| compound | space group | theory | result |
|---|---|---|---|
| MgTi₂VO₆ | R3 | r²SCAN+U | average self-force constant of Mg 174 N/m; average self-force constant of Ti 332 N/m; average self-force constant of V 241 N/m; average self-force constant of O 201 N/m |
| Cd₂GeSiAs₄ | I4̄ | r²SCAN+rVV10 and r²SCAN | Fröhlich coupling constant α for electrons 0.067; electron polaron binding energy 1.8 meV; electron-polaron mass m_pol 0.055 m0; hole–LO-phonon Fröhlich coupling αh 0.130; Eb (hole polaron) 3.5 meV; average energy of the polar longitudinal-optic modes 27 meV |